Calculated properties

Ga2Sb4N3As3 in Pmm2, orthorhombic / HSE06 hybrid DFT / DOS within ~0.4 eV of EF: 0.179 states/eV per atom
LiLaYC3O9F in P3m1, trigonal / DFT (PBEsol) / formation energy: -2.43 eV atom⁻¹
Pb2BiNbO6 in P4/mmm, tetragonal / HSE06 hybrid DFT (remark: doubtful: it includes the strain energy of another functional's geometry) / formation energy: -1.36 eV atom⁻¹
WNb3C4 in P-6m2, hexagonal / r2SCAN meta-GGA / phonon-limited basal-plane resistivity at 300 K: 54.84 μΩ cm / phonon contribution to the c-axis resistivity at 300 K: 63.07 μΩ cm / electron-phonon coupling strength λ: 1.335 / conduction-electron mean free path at 300 K: 1.719 nm
MgHg3S2Se2 in R3m, rhombohedral / DFT (PBEsol) / bulk elastic modulus: 54 GPa
In5As4Sb in I-4m2, +0.8% uniaxial strain along [001] / HISS+SOC / theoretical energy gap: 0.38 eV
CuHg2InTeS3 in P1, triclinic / MACE-MPA-0 (machine-learned potential) (remark: without LO-TO splitting) / top zone-centre optical mode: 268 cm^-1
TiV2TaC4 in R3m, rhombohedral / r2SCAN+SOC / DOS within ~0.2 eV of EF: 0.420 states/eV per atom
Zr2Pt2GeSi in R3m / DFT-LDA / theoretical energy gap: 1.28 eV
BaRhO6I in P312, trigonal / DFT (PBEsol) / bulk elastic modulus: 99 GPa
CdZn3Hg2S5Se in Cm, monoclinic, +1.2% isotropic strain within the (001) plane / HSE06 hybrid DFT / V/N: 23.5 Å³ per atom
Mn4Al4Si3Ge in I4mm, tetragonal / HSE06 hybrid DFT (remark: doubtful) / formation energy: -0.09 eV atom⁻¹
MnGa2Se4 in I-4, -1.2% biaxial strain in the (001) plane / v2-sregTM / net magnetization: 0.71 μ_B/atom
ScNi2P2 in P-3m1, trigonal / WC (remark: doubtful: the average over energy may be far from the value at the Fermi level itself, and can even change the other way) / DOS within ~0.2 eV of EF: 0.768 states/eV per atom
TiAs in P4/nmm, tetragonal / AM05 / V/N: 16.7 Å³ per atom
LaTe2 in Pmmn, orthorhombic, with the lattice vectors of LaSe2 / DFT (PBEsol) / DOS within ~0.4 eV of EF: 0.199 states/eV per atom